First-principles data

* SrVMoO6 (space group P1): r²SCAN+U hole effective mass along a direction 7° from [110] 8.3 m0, hole effective mass along a direction 7° from [11̄0] 24 m0, hole effective mass at 7° from the c* axis 46 m0
* Ca2BiScO6 (space group P21/c): DFT-r2SCAN valence-band hole effective mass at an angle of 11° to c 2.3 m0, effective mass of holes in the b direction 4.0 m0, effective hole mass along a direction tilted 11° from the normal to the b–c plane 6.0 m0
* CoFeCrO₄ (space group #76): r²SCAN+U in-plane (ab) hole effective mass 7.3 m0, hole effective mass along the c axis 9.2 m0
* C₂H₇NO₃S (space group #14): r²SCAN+rVV10 hole effective mass along a direction 10° from [101] 8.2 m0, effective mass of holes in the b direction 30 m0, hole effective mass along a direction 9° from [101̄] 44 m0
* CeFeBr₆ (space group #162): r²SCAN+U+rVV10 in-plane (ab) hole effective mass 13 m0, hole effective mass along the c axis 8.1 m0
* Fr₃K₂H₅ (space group #12): r²SCAN+rVV10 valence-band hole effective mass at an angle of 4° to c 0.47 m0, effective mass of holes in the b direction 0.99 m0, effective hole mass along a direction tilted 4° from the normal to the b–c plane 1.4 m0
* BaGaB₄O₈(OH)·H₂O (space group #2): DFT-r2SCAN hole effective mass at 16° from the normal to the ac plane 5.0 m0, valence-band hole effective mass at an angle of 4° to c 8.4 m0, hole effective mass at 16° from the a axis 23 m0
* LiGa(NH₂)₄ (space group #14): r²SCAN+rVV10 hole effective mass at 4° from the c* axis 1.0 m0
* Li2AcPuO6 (space group R-3): DFT-r2SCAN in-plane (ab) hole effective mass 7.9 m0, hole effective mass along the c axis 9.3 m0
* BaLuCo₄O₇ (space group #33): r²SCAN+U hole effective mass along the c axis 9.9 m0, effective mass of holes in the b direction 14 m0, a-axis hole effective mass 19 m0
* RbNiIO₆ (space group #149): DFT-r2SCAN in-plane (ab) hole effective mass 4.9 m0
* Rb₃Mg₂NpS₆ (space group #12): r²SCAN+rVV10 hole effective mass along a direction 13° from [101̄] 7.1 m0, effective mass of holes in the b direction 7.7 m0, effective hole mass along a direction tilted 20° from the normal to the b–c plane 19 m0
* cesium lead carbonate fluoride (space group #187): DFT-r2SCAN in-plane (ab) hole effective mass 1.1 m0, hole effective mass along the c axis 0.57 m0
* sodium hexanitritorhodate(III) (space group #166): DFT-r2SCAN in-plane (ab) hole effective mass 3.1 m0, hole effective mass along the c axis 1.9 m0
* CsPHS3 (space group Cm): r²SCAN+rVV10 effective mass of holes in the b direction 0.87 m0, a-axis hole effective mass 0.98 m0, hole effective mass perpendicular to the ab plane 45 m0
* CaAl9ZrO15(BO3) (space group P63/m): DFT-r2SCAN in-plane (ab) hole effective mass 6.7 m0, hole effective mass along the c axis 17 m0
* Cs₃Nb₂AsSe₁₁ (space group #9): r²SCAN+rVV10 effective mass of holes in the [101̄] direction 1.4 m0, effective mass of holes in the b direction 11 m0, hole effective mass along a direction 23° from [101] 13 m0
* C₁₆H₂₄N₂NiO₁₄S₂ (space group #2): r²SCAN+rVV10 a-axis hole effective mass 1.6 m0, valence-band hole effective mass at an angle of 18° to c 34 m0
* RbPbGaF6 (space group P312): DFT-r2SCAN in-plane (ab) hole effective mass 4.9 m0
* Tl₃NiMn₂Cl₉ (space group #164): r²SCAN+U in-plane (ab) hole effective mass 2.7 m0, hole effective mass along the c axis 34 m0
* NaBiSi₂O₆ (space group #15): DFT-r2SCAN hole effective mass along the c axis 2.6 m0, effective hole mass m_h along the reciprocal axis a* 6.0 m0, effective mass of holes in the b direction 8.2 m0
* CsK2PdF5 (space group P4/mbm): DFT-r2SCAN hole effective mass along the c axis 42 m0
* C₄H₄ON₂S (space group #2): r²SCAN+rVV10 hole effective mass along a direction 23° from [11̄1] 2.6 m0, hole effective mass along a direction 8° from [011] 6.8 m0, hole effective mass along a direction 26° from [110] 9.2 m0
* Rb₃Ac₂BiSe₆ (space group #12): r²SCAN+rVV10 effective mass of holes in the b direction 2.1 m0, hole effective mass at 2° from the a axis 2.1 m0, hole effective mass at 2° from the c* axis 19 m0